When one F atom on free-standing monolayer h-BN with a single B vacancy whose 3 rim atoms are replaced by O (at the transition state for passing through) is calculated with r2SCAN+rVV10 (remark: bonds of the sheet break open), the total magnetic moment is 1 Bohr magnetons.
We ran DFT-HSE06 on V_N near the a-Al$_2$O$_3$/a-Si$_3$N$_4$ interface (distance to interface 2 = 5.2 Å, in a-Si$_3$N$_4$, Si coordination number 3) (remark: one site in one model) and found that its net spin magnetic moment in charge state -3 is 0.00 Bohr magnetons and its shortest distance between Si atoms on opposite sides of the vacancy, charge state -3 is 2.35 angstrom.
When an O vacancy with added H near the interface of amorphous Al2O3 on β-Ga2O3(-201) (1.4 Å into the amorphous Al2O3 from interface 1) is calculated with DFT-HSE06 (remark: one site in one model), the net spin magnetic moment in charge state +1 is 0.00 Bohr magnetons, the d$_{min}$ of the H atom (bond to Al, q = +1) is 1.771 angstrom and the IAO atomic charge of H for the defect in charge state +1 is -0.26 e.
We ran DFT-HSE06 on O interstitial in the interfacial region of Al$_2$O$_3$ on Ga-terminated (001) GaAs (2.4 Å into the GaAs from interface 2, the lower cation-terminated (001) face of GaAs against Al2O3, bonded to 1 As + 1 Ga at charge 0, bonded to 4 Ga at charge -2) (remark: one site in one model; its depth differs with its charge) and found that its net spin magnetic moment in charge state -1 is 1 Bohr magnetons, its d$_{min}$ of the O atom (bond to Ga, q = -1) is 1.910 angstrom, its IAO atomic charge of O for the defect in charge state -1 is -0.80 e and its largest Hirshfeld-projected spin on any one atom, an As atom, charge state -1 is 0.26 Bohr magnetons.
When a near-interface O vacancy with incorporated H in the SiO$_2$/Si(001) stack (5.3 Å into the a-SiO$_2$ from interface 1) is calculated with DFT-HSE06 (remark: one site in one model), the net spin magnetic moment in charge state -1 is 0.00 Bohr magnetons, the d$_{min}$ of the H atom (bond to Si, q = -1) is 1.572 angstrom and the IAO atomic charge of H for the defect in charge state -1 is -0.32 e.
We ran DFT-HSE06 on an In-vacancy defect near the interface of pseudomorphically strained In$_{0.5}$Ga$_{0.5}$As on InP(001) (0.8 Å from interface 1 on the InP side, at a site with 2 As and 2 P nearest neighbours) (remark: one site in one model) and found that its net spin magnetic moment in charge state -2 is 1 Bohr magnetons, its shortest distance between P atoms on opposite sides of the vacancy, charge state -2 is 3.67 angstrom and its largest Hirshfeld-projected spin on any one atom, an As atom, charge state -2 is 0.28 Bohr magnetons.
When N_O point defect close to the interface of amorphous Al$_2$O$_3$ on amorphous InGaZnO$_4$ (0.4 Å from interface 2 in a-Al$_2$O$_3$, coordinated by 2 Al and 2 In) is calculated with DFT-HSE06 (remark: one site in one model), the net spin magnetic moment in charge state +4 is 1 Bohr magnetons, the d$_{min}$ of the N atom (bond to O, q = +4) is 1.280 angstrom, the IAO atomic charge of N for the defect in charge state +4 is 0.12 e and the largest Hirshfeld-projected spin on any one atom, an N atom, charge state +4 is 0.51 Bohr magnetons.
When an O vacancy near the interface of HfO2/SiO2 on Si(001) (model 2) (1.6 Å into amorphous SiO$_2$ from interface 3 (second SiO$_2$/HfO$_2$ interface), site bonded to 1 Hf and 2 Si) is calculated with DFT-HSE06 (remark: one site in one model), the net spin magnetic moment in charge state +1 is 1 Bohr magnetons, the shortest distance between Si atoms on opposite sides of the vacancy, charge state +1 is 3.27 angstrom and the largest Hirshfeld-projected spin on any one atom, an Si atom, charge state +1 is 0.67 Bohr magnetons.
We ran DFT-HSE06 on H-adatom-decorated Sn_Mo in isolated 1L 2H-MoS$_2$ (remark: the spin is unsure; such sites, shapes and spins missed their lab check) and found that its net spin magnetic moment (q = +1) is 2 Bohr magnetons.
We ran DFT-HSE06 on an N dangling bond (backed by two Si) with Se in place of the N near the interface of Si3N4 on the polar faces of GaN (5.4 Å into the amorphous Si3N4 from interface 1, the Ga face, (0001), of GaN against Si3N4) (remark: one site in one model) and found that its net spin magnetic moment in charge state 0 is 0.00 Bohr magnetons, its d$_{min}$ of the Se atom (bond to Si, q = 0) is 2.188 angstrom and its IAO atomic charge of Se for the defect in charge state 0 is -0.35 e.
We ran r2SCAN+rVV10 on one NO molecule on free-standing graphene with a six-atom hole (one ring) whose 6 rim atoms are replaced by N (in its physisorption well) (remark: the spin state depends on the k-mesh) and found that its total magnetic moment is 0.64 Bohr magnetons.
When a C vacancy near the interface of Al$_2$O$_3$ on the (0001) face of 4H-SiC (SiC side of interface 1 between Si-face 4H-SiC(0001) and Al$_2$O$_3$, depth 1.4 Å, site with bonds to 4 Si) is calculated with DFT-HSE06 (remark: one site in one model), the net spin magnetic moment in charge state -1 is 1 Bohr magnetons, the shortest distance between Si atoms on opposite sides of the vacancy, charge state -1 is 2.51 angstrom and the largest Hirshfeld-projected spin on any one atom, an Si atom, charge state -1 is 0.19 Bohr magnetons.
When one Br atom on unsupported pristine monolayer MoS$_2$ in the 1H phase (at the TS for diffusion through the layer) is calculated with rev-vdW-DF2 on r2SCAN+rVV10 geometries (remark: bonds of the sheet break open; new bonds form within the sheet; the top may be in a higher spin state), the total magnetic moment is 1 Bohr magnetons.
We ran DFT-HSE06 on a V_O–N complex near the m-HfO$_2$(001)/a-SiO$_2$ interface (5.9 Å inside the m-HfO$_2$ layer, measured from interface 1) (remark: one site in one model) and found that its net spin magnetic moment in charge state 0 is 1 Bohr magnetons, its d$_{min}$ of the N atom (bond to Hf, q = 0) is 2.105 angstrom, its IAO atomic charge of N for the defect in charge state 0 is -0.65 e and its largest Hirshfeld-projected spin on any one atom, an N atom, charge state 0 is 0.72 Bohr magnetons.
When a Si vacancy near the interface of SiO$_2$ on the (1$\bar{1}$00) face of 4H-SiC (on the 4H-SiC side, 3.7 Å from interface 1, site with 4 C nearest neighbors) is calculated with DFT-HSE06 (remark: one site in one model), the net spin magnetic moment in charge state -2 is 2 Bohr magnetons, the shortest distance between C atoms on opposite sides of the vacancy, charge state -2 is 3.32 angstrom and the largest Hirshfeld-projected spin on any one atom, an C atom, charge state -2 is 0.51 Bohr magnetons.
When V_As near the HfO$_2$/InAs(001) interface (In-terminated InAs) (InAs side of interface 1 (upper cation-terminated (001) face, against HfO$_2$), 1.9 Å deep, coordinated by 4 In) is calculated with DFT-HSE06 (remark: one site in one model), the net spin magnetic moment in charge state -2 is 1 Bohr magnetons, the shortest distance between In atoms on opposite sides of the vacancy, charge state -2 is 2.77 angstrom and the largest Hirshfeld-projected spin on any one atom, an In atom, charge state -2 is 0.35 Bohr magnetons.
When the oxygen-vacancy–nitrogen complex near the interface of a-SiO$_2$-capped β-Ga$_2$O$_3$($\bar{2}$01) (β-Ga$_2$O$_3$, 1.0 Å from interface 1) is calculated with DFT-HSE06 (remark: one site in one model), the net spin magnetic moment in charge state 0 is 1 Bohr magnetons, the d$_{min}$ of the N atom (bond to Si, q = 0) is 1.771 angstrom, the IAO atomic charge of N for the defect in charge state 0 is -0.67 e and the largest Hirshfeld-projected spin on any one atom, an N atom, charge state 0 is 0.73 Bohr magnetons.
When a Ga vacancy near the interface of an Al$_2$SiO$_5$ layer on a GaN(0001) substrate (6.1 Å inside GaN from its Ga-polar (0001) interface with Al$_2$SiO$_5$ (interface 1), bonded to 4 N) is calculated with DFT-HSE06 (remark: one site in one model), the net spin magnetic moment in charge state -1 is 2 Bohr magnetons, the shortest distance between N atoms on opposite sides of the vacancy, charge state -1 is 3.42 angstrom and the largest Hirshfeld-projected spin on any one atom, an N atom, charge state -1 is 0.74 Bohr magnetons.
When an O vacancy with added H near the interface of Al2O3 on GaN(0001) (1.1 Å into the amorphous Al2O3 from interface 2, the N face, (000-1), of GaN against Al2O3) is calculated with DFT-HSE06 (remark: one site in one model), the net spin magnetic moment in charge state -1 is 0.00 Bohr magnetons, the d$_{min}$ of the H atom (bond to Al, q = -1) is 1.610 angstrom and the IAO atomic charge of H for the defect in charge state -1 is -0.29 e.
We ran DFT-HSE06 on As-for-W substitution in a freestanding 2H-phase WSe$_2$ monolayer (remark: such sites, shapes and spins missed their lab check) and found that its net spin magnetic moment (q = +1) is 0.0 Bohr magnetons, its nearest-neighbour As–Se distance in charge state +1 is 2.52 angstrom, its atomic charge of As by Bader partitioning, total charge +1 is 0.48 e, its net spin magnetic moment (q = 0) is 1 Bohr magnetons, its nearest-neighbour As–Se distance in charge state 0 is 2.51 angstrom and its atomic charge of As by Bader partitioning, total charge 0 is 0.51 e.
When S on O's site near the interface of amorphous HfO2 on monolayer WS2 (3.0 Å into the amorphous HfO2 from interface 1, at a site bonded to 3 Hf) is calculated with HSE06+D3(BJ) (remark: one site in one model), the net spin magnetic moment in charge state +2 is 0.00 Bohr magnetons, the d$_{min}$ of the S atom (bond to O, q = +2) is 1.627 angstrom and the IAO atomic charge of S for the defect in charge state +2 is 0.19 e.